Simulation summary

| Crystal | Space group | Theory | Result |
|---|---|---|---|
| Pr2CuO4 (praseodymium cuprate) | Cmce, orthorhombic | r2SCAN+U | net magnetisation without the 4f contribution 0.00 μB per formula unit |
| BaCaCuGe3 | Fmmm, orthorhombic | r2SCAN | dNN(Cu–Ge) 2.31 Å; dNN(Ca–Ge) 3.33 Å; dNN(Ba–Cu) 3.41 Å |
| C3H9NOSi | P2_1/c, monoclinic | r2SCAN+rVV10 | energy offset between the first and second valence bands 0.00 eV |
| beta-magnesium silver antimonide | P4/nmm, tetragonal | r2SCAN | optical dielectric constant (real part, 633 nm) 23; optical dielectric constant (imaginary part, 633 nm) 20 |
| Mn3TeO8 | Cmc2_1, orthorhombic | r2SCAN+U | calculated energy gap 1.4 eV |
| ScCu8Au3 | P3m1, trigonal | r2SCAN | formation enthalpy -0.2 eV per atom |
| AgInS2 (silver indium disulfide) | R-3m, rhombohedral | r2SCAN | average QTAIM atomic volume of Ag 18.5 Å3; average QTAIM atomic volume of In 15.1 Å3; average QTAIM atomic volume of S 23.1 Å3 |
| Ba3Au4Zn2In2 | P-3m1, trigonal | r2SCAN | optical dielectric constant (real part, 633 nm) -6.6; optical dielectric constant (imaginary part, 633 nm) 13 |